Computed values

formula  symmetry  theory  result
FePdCl5  C2/c  r2SCAN+U+rVV10  V_zz(Fe) 8.18 ×10²¹ V/m²; EFG asymmetry parameter η at the Fe site 0.46
IrRhSrSi2  I-4m2  r2SCAN  Ir–Si nearest-neighbor distance 2.39 angstrom; Rh–Si nearest-neighbor distance 2.39 angstrom; Sr–Si nearest-neighbor distance 3.24 angstrom
VTiCrO6  P42nm  HSE06  size of the largest magnetic moment inside any chromium atomic sphere 2.38 μB; size of the largest magnetic moment inside any vanadium atomic sphere 0.12 μB
TiHfAs2  R3m  r2SCAN  atomic volume 18.6 Å^3/atom
Nb2AgTe4  Pm  r2SCAN+rVV10  stiffness coefficient c11 123 GPa; stiffness coefficient c12 29.5 GPa; stiffness coefficient c13 36.9 GPa; stiffness coefficient c22 83.9 GPa; stiffness coefficient c23 46.5 GPa; stiffness coefficient c33 81.9 GPa
Ga3Sr2Ge  Fmmm  r2SCAN  mean atoms-in-molecules (AIM) basin volume for Sr 20.6 Å³; mean atoms-in-molecules (AIM) basin volume for Ga 26.4 Å³; mean atoms-in-molecules (AIM) basin volume for Ge 30.6 Å³
La2Pt4In3  Cmce  r2SCAN  reflectivity (450 nm) 46 %; reflectivity (550 nm) 48 %; reflectivity (633 nm) 53 %; reflectivity (650 nm) 54 %
Zn3Ag2Hf  P4/mmm  r2SCAN  plasma frequency 5.64 eV; RMS Fermi velocity 7.40 ×10⁵ m/s; ρ_0 × λ 12.1 ×10⁻¹⁶ Ω m²; minimum plasma energy ħω_p 4.27 eV; maximum plasma frequency 6.21 eV; figure of merit ρλ along the optimal transport axis 9.73 ×10⁻¹⁶ Ω m²
Mo5VCu6AgO24  P1  r2SCAN  hole mass m_h at 4 degrees from [110] 19 mₑ
In3KO2F6  P-3m1  r2SCAN  ΔE_f -2.55 eV atom⁻¹
Cd5B3O9F  Cm  r2SCAN  ∂E_g/∂p 36.6 meV/GPa; calculated dE_g/d ln V -4.03 eV; calculated change in the smallest direct energy gap per unit volumetric strain -3.11 eV; modulus of hydrostatic compression 110 GPa
SrCrVO5  C2/c  r2SCAN+U shifted to the HSE06 gap  calculated excess of the optical onset over the energy gap 0.40 eV; threshold energy for direct absorption of 10 per micrometer 4.15 eV; 589 nm absorption coefficient due to k-conserving transitions 0.00 per μm; photovoltaic efficiency limit of a 0.5 μm film from direct optical transitions 9.9 %